formula & symmetry & case & functional & remark & result \\
\hline
SiCl$_4$ on Si-terminated NiSi$_2$(111) with 5.2 preadsorbed CH$_2$CHCH$_2$ per nm² & - & 1.15 nm² surface supercell & optB88-vdW//rev-vdW-DF2 & the same calculation in rev-vdW-DF2 missed its lab check on clean surfaces; the surface itself rearranges; the layer has a lower arrangement that the search missed; the search may have missed a lower arrangement of the layer & adsorption energy (negative if bound) -0.55 eV; change in adsorption energy from the clean surface (positive if weaker) -0.03 eV \\
Ni at the coincidence-site interface formed by Cu(111) and 3C-SiC(-1-1-1) with C termination & - & A = 0.72 nm² per solute, coincidence lattice of 13:9 surface meshes, azimuthal rotation 13.9°, SiC strained by -1.4% and -1.4% & DFT (r2SCAN) & not checked against measurements; an idealized interface, with no sites tried inside the SiC & free-surface segregation energy from a substitutional site in bulk Cu (negative if bound) (solute on the Cu fracture surface) 0.03 eV \\
Mg-Zr co-doped wurtzite AlN with 8.33% Mg and 8.33% Zr on the cation sites & - & (0001) thin film, in-plane biaxial strain -1%, one Al$_{40}$Mg$_4$Zr$_4$N$_{48}$ quasirandom supercell, homogeneous ferroelectric switching along the path through the planar h-BN-like configuration & DFT-LDA & not checked against measurements & switching barrier 365.4 meV per formula unit; energy of the reversed state relative to the start, with the dopants left in place 4.6 meV per formula unit; spontaneous polarization (half the charge switched along c) 130.0 μC/cm² \\
ferroelectric orthorhombic hafnium(IV) oxide & - & La$_\text{Hf}$, charge +1, spin 1, about C1 symmetry, nucleus: Hf with 7 O at 2.03 to 2.26 Å, 8.28 Å from the atom with the most spin & PBEsol on HSE06 geometries & a lower, rearranged state exists; the defect's images may have set the spin's place; the electron may be partly the host's own; the isotropic part lacks core polarization & isotropic ¹⁷⁷Hf hyperfine coupling a 2.98 MHz; axial ¹⁷⁷Hf hyperfine coupling b (A∥ = a + 2b) 2.66 MHz \\
antipolar orthorhombic (Pbca) Hf0.75Zr0.25O2 with Ti on 3.12% of the cation sites & - & stress-free, one quasi-random Hf23Zr8TiO64 cell & r2SCAN+rVV10 & not checked against measurements & theoretical band gap (counting any defect levels) 3.47 eV \\
α-cristobalite SiO2(101) with 4.9 single silanols per nm² & - & etch step (*NH)3SiF + HF(g) + HF(g) → (*NH)2SiF2 + *NH2 + HF(g) (HF breaking the Si-N back bond, with a second HF as the proton's relay; NH in place of three of the site's O neighbours), 1.63 nm² cell & HSE06-D3(BJ)//r2SCAN+rVV10 & r2SCAN+rVV10 missed its lab check on barriers; a higher saddle may lie on the way; the saddle covers only a later part of the step & activation barrier (from the adsorbed state) 0.48 eV; transition-state energy (relative to the separated reactants) -0.56 eV \\
theta-Al2O3 & C2/m & Mg on Al's site next to N on O's site, in its lowest form at each charge & DD-r2SCAN & the pair may not be bound; not checked against measurements & relaxation volume (charge -1, Fermi level at the valence band top) 7.6 Å³; relaxation volume (charge -1, Fermi level at the conduction band bottom) 0.4 Å³ \\
CaMgSi$_2$O$_6$ glass & - & reaction Si-O + NH3 → Si-NH2 + H-O of one molecule with one Si-O bond, one scissile bond of 1.65 Å chosen for a low-energy product, 4 O around the attacked Si, 1 Si and 2 Mg around the leaving O at 113° and 125° to the scissile bond & r2SCAN on r2SCAN+rVV10 geometries & barely checked against measurements; a learned potential made the glass; probably about 0.2 eV too low, to judge by coupled cluster on molecules; the search is unsure in glasses with a metal & transition-state energy (relative to the free gas and the empty glass) 2.39 eV \\
MoOCl$_3$ adsorbed on the Mo(110) surface precovered with 3.6 × 10^14 C$_2$H$_5$/cm² & - & 1.12 nm² surface supercell & r2SCAN+rVV10//rev-vdW-DF2 & the same calculation in rev-vdW-DF2 missed its lab check on clean surfaces; it may split as it lands; an adsorbed state may be short-lived & change in adsorption energy from the clean surface (positive if weaker) 1.02 eV \\
Ga_W in a-WSi$_2$ & - & averaged over the different sites & PBEsol on r2SCAN geometries & not checked against measurements; a learned potential made the glass; some hops differ from the host atom's; only 2 sites gave a value; sites were chosen for an easy hop of the host's atom & binding energy to a neighbouring W vacancy (positive if they attract) 0.15 eV; activation energy of the vacancy hop relative to W's own (barrier difference less binding) -1.52 eV \\
As dangling bond (backed by one Al, one Ga and one In) with Se in place of the As near the interface of Al2O3 on As-terminated In0.5Ga0.5As(001) & - & 1.1 Å beneath the top (001) surface of In$_{0.5}$Ga$_{0.5}$As, As-terminated, in contact with Al$_2$O$_3$, interface 1 & hybrid DFT (HSE06) & one site in one model; shallow levels aren't counted & stable charge across the gap of In0.5Ga0.5As 0.00 e \\
gas-phase dissociative ionization e⁻ + GaF3(SMe2) → GaF2(SMe2) + F⁺ + 2 e⁻ & - & - & CCSD(T)//ωB97X-D3(BJ) & not checked against measurements & thermochemical threshold energy at 0 K 22.98 eV \\
substitutional Hf at the Ru site 2.1 Å below the Al/Ru-terminated RuAl(110) surface & - & - & RPBE on rescaled rev-vdW-DF2 geometries & the same calculation in rev-vdW-DF2 missed its lab check on pure metals & substitution energy (Hf taken from solid Hf, Ru returned to solid Ru) -0.63 eV; segregation energy (from the like site 4.2 Å deep, negative if this site is favored) -0.85 eV \\
the reaction Cu(acac)2(g) + Al(CH3)3(g) + 5/2 H2(g) → CuAl(s) + 2 CH3C(O)CHCCH2(g) + 3 CH4(g) + 2 H2O(g) & - & acac: acetylacetonate & RPBE//rev-vdW-DF2 & this method missed its lab check, putting depositions too far uphill & electronic reaction energy -0.42 eV; reaction free energy with each gas at 1 bar (200 °C) -2.13 eV; reaction free energy with each gas at 1 bar (300 °C) -2.53 eV; reaction free energy with each gas at 1 bar (400 °C) -2.91 eV \\
indium zinc oxide (amorphous, 1 In per 5 Zn) & - & In atom (bonded to 5 O; to 6 O without the defect; 3.99 Å from the defect) at an O vacancy holding one H (charge +1; as H on metal; the missing O was bonded to 4 Zn; nearest metals Zn at 1.9 Å, Zn at 1.9 Å, Zn at 2.1 Å, Zn at 2.6 Å and Zn at 3.2 Å) & LAK on r2SCAN geometries & such values missed their lab check, which had only other elements; a learned potential made the glass & quadrupole coupling C_Q of ¹¹⁵In -198 MHz \\
indium zinc oxide (amorphous, 2 In per 1 Zn) & - & O atom (bonded to 3 In and 1 Zn; 2.51 Å from the defect) at interstitial H (charge -1; as H on metal; nearest metals Zn at 1.7 Å, In at 2.1 Å, In at 2.2 Å, In at 3.0 Å and In at 3.0 Å) & LAK on r2SCAN geometries & such values missed their lab check; a learned potential made the glass; usually not the lowest form at this charge & quadrupole coupling C_Q of ¹⁷O -1.73 MHz \\
reaction Ti(N(CH3)2)2Cl2* + H* → Ti(N(CH3)2)Cl2* + HN(CH3)2* on Si-terminated C54-TiSi2(111) precovered with 13.9 H per nm² & - & 1.36 nm² surface supercell & harmonic transition-state theory on optB88-vdW//rev-vdW-DF2 & the same calculation in rev-vdW-DF2 missed its lab check on clean surfaces' barriers; the surface itself rearranges; the layer rearranges into a higher form than its reference, and a lower one may exist; may include a further rebuilding of the surface; the barrier may be too low, as DFT didn't follow the whole path; DFT didn't follow the whole path; may be too fast, as any rise to the separated fragments isn't counted & log10 of the forward rate constant in s⁻¹ (200 °C, per site at unit coverages) -5.4; log10 of the forward rate constant in s⁻¹ (300 °C, per site at unit coverages) -2.4; log10 of the forward rate constant in s⁻¹ (400 °C, per site at unit coverages) -0.3 \\
bare W(110) & - & C atom (bonded to 3 H and C; one of 2 alike) of intact adsorbed SiMe3(NEt2), coverage 0.88 per nm² & PBEsol ΔSCF on r2SCAN+rVV10 geometries & its lab check passed, but had no case like this; the hole is probably overscreened in this small cell; a charge-transfer final state, so the main line may lie higher & core-level C 1s binding energy (from the Fermi level, calibrated to one measured line) 285.42 eV \\
aqueous F⁻ etching step breaking the Si-O bond of Si(C$_2$H$_5$)(CH$_3$)$_2$-OSiH$_3$ (silylated oxide or low-k film cluster model) & - & 3 additional explicit H₂O, etchant at 1 mol L⁻¹, associative reaction path & r2SCAN-D4/SMD//B3LYP-D4 & this method missed its lab check; the change with temperature is unreliable & log10 of the Eyring rate per bond in s⁻¹ (80 °C, 1 mol/L of etchant) -2.3 \\
bare WC(0001), ending in W & - & ordered monolayer of the carboxylic acid C5H10O2 (R-COOH → RCOO* + ½ H2, R = butyl), 5.47 molecules per nm², 2 per cell & optB88-vdW on rev-vdW-DF2 geometries & not checked against measurements; a carboxylate has bent over, and binds through its carbon too & reaction energy per molecule (from the uncoated surface and the gas, negative if favourable) -2.58 eV \\
zero-bias MIM junction of FE ZrO$_2$(001) (Pca2_1) with Mo(110) on both sides & - & 8 cation planes thick, bcc Mo strained to fit the film, abrupt single-domain model, polarization counted from cubic fluorite, with 1/2 F added for each outermost cation at its top interface, polarized toward the top interface & RPBE on r2SCAN+rVV10 geometries & not checked against measurements; includes any change in the interface's reconstruction & energy change from the stoichiometric interface (relative to F2 at 0 K, uncorrected) -3.68 eV per F added \\
gaseous SiCl2(AsH3) & - & name: (arsine)dichlorosilicon & binary-encounter-Bethe (BEB) theory on G0W0 levels//ωB97X-D3(BJ) & not checked against measurements & electron energy at the peak of the ionization cross section 60 eV \\
isolated Au adatom at the A-type step (square microfacet) of Ir(111) & - & - & RPBE & the same calculation in r2SCAN+rVV10 missed its lab check on metal adatoms & adsorption energy at the step's foot, from the free atom (negative if bound) -3.039 eV \\
initially bare Si(100), with buckled dimers (p(2×2)), after adsorbing 13.5 I per nm² & - & removal of one surface atom as SiI2(g), 1.18 nm² cell & r2SCAN+rVV10 & not checked against measurements; a rebuilt layer, which a real surface needn't reach; an upper bound; may include the layer's own relaxation & removal energy (at the easiest site found, with any ligands taken from the surface) 1.26 eV \\
single germanium adatom on a bare InP(110) surface & - & - & DFT (PBEsol) & the same calculation in r2SCAN+rVV10 missed its lab check on barriers & hopping diffusion barrier in the easiest direction 0.497 eV; hopping diffusion barrier in the second easiest direction 0.702 eV \\
(111) surface of germanium with every outermost atom terminated by a single hydrogen atom & - & etch step (*Ge)GeHF2 + H2O(g) → *GeH + GeHF2(OH)(g) (H2O breaking the last Ge-Ge back bond), 1.25 nm² supercell & r2SCAN+rVV10 & - & length of the new Ge-H bond in the product 1.54 Å \\
bare Ru(0001) slab & - & C atom (bonded to 3 H and Si; one of 3 alike) of intact adsorbed SiMe3(NEt2), θ = 0.99 nm⁻² & RPBE ΔSCF on r2SCAN+rVV10 geometries & not checked against measurements; the hole is probably overscreened in this small cell; a charge-transfer final state, so the main line may lie higher & core-level C 1s binding-energy shift (relative to C bonded to 3 H and Si in gaseous SiMe3(NEt2), after adding the adsorbate-free surface's work function) 0.34 eV \\
pre-reaction complex of the gas-phase protolysis TaCl$_5$ + CH$_3$SH → Ta(CH$_3$S)Cl$_4$ + HCl & - & spin singlet & PW6B95-D3(BJ)//ωB97X-D3(BJ) & not checked against measurements & enthalpy at 298 K relative to the separated reactants -74.2 kJ/mol \\
4H-SiC(0001) with one OH on every top-layer Si atom & - & ordered monolayer of the aminosilane C16H37NSi (O-H* + R-SiMe2(NMe2) → O-SiMe2R* + HNMe2, R = dodecyl), grafting density 2.44 molecules/nm², 1 per simulation cell & rev-vdW-DF2 & this kind of calculation missed its lab check; on the hexagonally stacked one of this polytype's two terraces & monolayer thickness (from the uncoated surface's top atom to the molecules', not counting H) 9.7 Å \\
interstitial hydrogen near the Si(001)/SiO$_2$ interface (model 3) & - & in a-SiO$_2$, 1.3 Å from interface 1, bonded to 1 Si when q = +1 and to 1 Si when q = -1, E$_F$ − E$_{VBM}$(Si) = 0, H$_2$ molecular reference & DFT (r2SCAN) & one site in one model; its rebonding leaves an atom further out short of a bond; not checked against measurements & formation energy (charge -1) 1.82 eV \\
the reaction Rh(acac)(CO)2* + O* → Rh(acac)(CO)* + CO2* on Rh(211) precovered with 7.9 O per nm² & - & 1.78 nm² cell, acac: acetylacetonate & rev-vdW-DF2 & this method missed its lab check on clean surfaces' barriers; the surface itself rearranges; the layer rearranges into a higher form than its reference, and a lower one may exist; the barrier may be too high, as the path starts above the reactants' lowest state; the barrier may be too low, as DFT didn't follow the whole path; DFT didn't follow the whole path & activation barrier from the separately adsorbed reactants 2.24 eV \\
GeO$_2$ on (001)-oriented Ge & - & Ge atom (bonded to 4 O at 1.72 to 1.74 Å; 4.9 Å into the amorphous GeO2 from the interface) in a stack & r2SCAN ΔSCF on HSE06 geometries & atoms' shifts narrowly missed their lab check; one small model of the interface; includes this model's interface dipole & core-level Ge 2p binding-energy shift (relative to the mean line inside the Ge) 2.20 eV \\